At the PBEsol level, the (010) surface of AgCuAl [Imm2] (7.9 Å film) shows an average DOS within approximately ±0.2 eV of the Fermi level of 0.315 states/eV per atom. According to r²SCAN, the intermetallic Lu2Pd2In(100) surface [P4/mbm, No. 127] (t_film = 7.6 Å) (remark: doubtful: the k-mesh, or the interpolation on it, may be too coarse) has an average DOS within approximately ±0.2 eV of the Fermi level of 0.592 states/eV per atom. According to r2SCAN+D3(BJ), a (101) slab of silver oxide AgO [P42/mmc, No. 131] (t_film = 5.6 Å) has an average DOS within approximately ±0.2 eV of the Fermi level of 0.344 states/eV per atom. At the vdW-DF-C09 level, the L12 Ni3Fe(111) surface [Pm-3m, No. 221] (t_film = 6.1 Å) shows an average DOS within approximately ±0.2 eV of the Fermi level of 0.959 states/eV per atom, a spin polarization near the Fermi level of -67.95 % and a maximum local spin moment of 2.949 μB. At the LDA level, the SnSi2CGe2(100) surface [Imm2, No. 44] (t_film = 5.6 Å) shows an average DOS within approximately ±0.2 eV of the Fermi level of 0.312 states/eV per atom. According to LDA, the rock-salt LuBi(001) surface [Fm-3m, No. 225] (t_film = 6.2 Å) (remark: doubtful) has an average DOS within approximately ±0.2 eV of the Fermi level of 0.089 states/eV per atom. According to PBE, the (001) surface of rock-salt HfN [Fm-3m] (6.8 Å film) has an average DOS within approximately ±0.2 eV of the Fermi level of 0.337 states/eV per atom. At the LDA level, the ordered W0.5Mo0.5N(100) surface [Pnnm, No. 58] (t_film = 7.3 Å) shows an average DOS within approximately ±0.2 eV of the Fermi level of 0.419 states/eV per atom. At the MS2 level, the L12 TiZn3(111) surface [Pm-3m, No. 221] (t_film = 11.1 Å) shows an average DOS within approximately ±0.2 eV of the Fermi level of 0.742 states/eV per atom. According to PBEsol, the TiGeSi(010) surface [Fdd2, No. 43] (t_film = 8.6 Å) has an average DOS within approximately ±0.2 eV of the Fermi level of 0.857 states/eV per atom. According to PBEsol+D3(BJ), the copper bromide CuBr2 [C2/m, No. 12] has an average DOS within approximately ±0.2 eV of the Fermi level of 0.661 states/eV per atom and a Fermi velocity averaged over the Fermi surface of 3.531 10⁵ m/s. According to r2SCAN+SOC, Pb2CGe [R3m, No. 160] has an average DOS within approximately ±0.2 eV of the Fermi level of 0.378 states/eV per atom and a Fermi velocity averaged over the Fermi surface of 8.358 10⁵ m/s. At the PBE level, the intermetallic Ru2IrNi2Al5(110) surface [P4mm, No. 99] (t_film = 8.4 Å) shows an average DOS within approximately ±0.2 eV of the Fermi level of 0.607 states/eV per atom. At the PBEsol level, the (100) surface of CaBGeP [P4/nmm] (4.0 Å film) (remark: doubtful) shows an average DOS within approximately ±0.2 eV of the Fermi level of 0.255 states/eV per atom. At the PBE level, the (100) surface of IrNiGeSi [Pmn21] (3.5 Å film) shows an average DOS within approximately ±0.2 eV of the Fermi level of 0.556 states/eV per atom. According to revPBE, a (101) slab of iron oxide FeO [P42/mmc, No. 131] (t_film = 7.3 Å) (remark: not the ground state) has an average DOS within approximately ±0.2 eV of the Fermi level of 0.697 states/eV per atom, a spin polarization near the Fermi level of -81.31 % and a maximum local spin moment of 3.133 μB. According to PBE, the intermetallic LaBi3(111) surface [Pm-3m, No. 221] (t_film = 11.6 Å) has an average DOS within approximately ±0.2 eV of the Fermi level of 0.648 states/eV per atom. At the r2SCAN+rVV10 level, the beta-Pt2Si(10-10) surface (t_film = 5.6 Å) shows an average DOS within approximately ±0.2 eV of the Fermi level of 0.360 states/eV per atom. At the PBE level, a (110)-oriented film of Li2GaPTe (thickness ≈ 10 Å, indices referred to the ordered cell) (remark: doubtful) shows an average DOS within approximately ±0.2 eV of the Fermi level of 0.268 states/eV per atom. At the PBEsol level, a (110)-oriented film of intermetallic Ga2Cu (thickness ≈ 10 Å, Pt substituted for the outermost Ga) shows an average DOS within approximately ±0.2 eV of the Fermi level of 0.466 states/eV per atom. At the WC level, the (100) surface of CoCu4 [C2/m] (11.0 Å film) shows an average DOS within approximately ±0.2 eV of the Fermi level of 0.823 states/eV per atom, a spin polarization near the Fermi level of -58.59 % and a maximum local spin moment of 1.589 μB. According to PBEsol, the (010) surface of Zr4CN [Cmmm] (7.7 Å film) has an average DOS within approximately ±0.2 eV of the Fermi level of 0.845 states/eV per atom. At the PBE level, a (100) slab of neodymium rhodium silicide NdRh2Si2 [I4/mmm, No. 139] (t_film = 4.0 Å) shows an average DOS within approximately ±0.2 eV of the Fermi level of 0.739 states/eV per atom. At the PBEsol level, the intermetallic NiAgCu2(100) surface [I-4m2, No. 119] (t_film = 3.7 Å) shows an average DOS within approximately ±0.2 eV of the Fermi level of 0.641 states/eV per atom. According to r²SCAN, the intermetallic Ti4AgCu(110) surface [P4/mmm, No. 123] (t_film = 8.2 Å) has an average DOS within approximately ±0.2 eV of the Fermi level of 1.338 states/eV per atom. According to PBEsol, Ge2SiC [Pmn21, No. 31] has an average DOS within approximately ±0.2 eV of the Fermi level of 0.241 states/eV per atom. According to PBEsol, the monoclinic Nb6C5(110) surface (t_film = 4.5 Å) has an average DOS within approximately ±0.2 eV of the Fermi level of 0.722 states/eV per atom. According to PBE, a two-dimensional crystal of ordered Hf0.5Ti0.5SSe [Cm, No. 8] (2 monolayers) (remark: doubtful) has an average DOS within approximately ±0.2 eV of the Fermi level of 0.086 states/eV per atom. According to PW91, the (111) surface of L12 Ag3Au [Pm-3m] (4.8 Å film) (remark: doubtful) has an average DOS within approximately ±0.2 eV of the Fermi level of 0.262 states/eV per atom. At the LDA level, the ordered Zr0.5Ti0.5Si2(110) surface [F222, No. 22] (t_film = 6.4 Å) shows an average DOS within approximately ±0.2 eV of the Fermi level of 0.543 states/eV per atom. At the PBEsol level, a (110) slab of manganese platinum arsenide MnPtAs [F-43m, No. 216] (t_film = 6.3 Å) shows an average DOS within approximately ±0.2 eV of the Fermi level of 0.400 states/eV per atom, a spin polarization near the Fermi level of 38.08 % and a maximum local spin moment of 3.786 μB. According to optB88-vdW, a (11-20)-oriented film of tungsten phosphide WP (thickness ≈ 10 Å, Sb substituted for the outermost P) has an average DOS within approximately ±0.2 eV of the Fermi level of 0.679 states/eV per atom.